DFT results

| Compound | Symmetry | System | Method | Remark | Result |
|---|---|---|---|---|---|
| CTiZr | P-62m | - | PBEsol+DMFT | - | highest long-lived on-site d-electron moment in the paramagnetic (PM) phase 0.111 μ_B; largest instantaneous d-shell moment m_inst 1.585 μ_B; effective mass enhancement 1.080 |
| Al2MoN4V | P3m1 | - | PBEsol+DMFT | - | highest long-lived on-site d-electron moment in the paramagnetic (PM) phase 0.455 μ_B; largest instantaneous d-shell moment m_inst 1.826 μ_B; effective mass enhancement 1.462 |
| Ni4AgSb | C2/m | - | PBEsol+DMFT | - | highest long-lived on-site d-electron moment in the paramagnetic (PM) phase 0.189 μ_B; largest instantaneous d-shell moment m_inst 0.982 μ_B; effective mass enhancement 1.726 |
| Fe2MgO3 | C2/m | - | PBEsol+DMFT | not the ground state | highest long-lived on-site d-electron moment in the paramagnetic (PM) phase 3.850 μ_B; largest instantaneous d-shell moment m_inst 3.869 μ_B |
| BiS2Ti | P-6m2 | - | PBEsol+DMFT | - | highest long-lived on-site d-electron moment in the paramagnetic (PM) phase 0.378 μ_B; largest instantaneous d-shell moment m_inst 1.556 μ_B; effective mass enhancement 1.311 |
| Pd7Fe | Fm-3m | - | PBEsol+DMFT | - | highest long-lived on-site d-electron moment in the paramagnetic (PM) phase 3.157 μ_B; largest instantaneous d-shell moment m_inst 3.244 μ_B |
| corundum divanadium trioxide | - | -1% isotropic strain within the (10-10) plane | PBEsol+DMFT | - | highest long-lived on-site d-electron moment in the paramagnetic (PM) phase 1.069 μ_B; largest instantaneous d-shell moment m_inst 1.878 μ_B; effective mass enhancement 2.992 |
| CoCu2NPd | P4/mmm | -3% isotropic strain within the (001) plane | PBEsol+DMFT | doubtful: differences from other cells or methods may come from unequal k-meshes, smearings or other settings | highest long-lived on-site d-electron moment in the paramagnetic (PM) phase 1.425 μ_B; largest instantaneous d-shell moment m_inst 1.735 μ_B |